* clean (010)-oriented NiSi surface (Pnma convention, b shorter than a and c), surface Ni atom (bonded to 4 Si, and to Cl of the adsorbate; 0.1 Å above the adsorbate-free surface's top heavy atom) beside intact adsorbed BCl3, surface concentration Γ = 0.89 nm⁻²: RPBE ΔSCF on r2SCAN+rVV10 geometries (remark: its lab check passed, but had no case like this; the thin slab distorts; the surface is metastable, as it has a lower form; at best metastable, as a reacted form is lower) Ni 2p3/2 core-level shift with respect to the substrate line -0.82 eV